Simulation summary

Compound  Space group  Case  Functional  Workfunction [eV]
NbWMo2  F-43m  (110) surface, 6.7 Å film  r2SCAN meta-GGA  4.70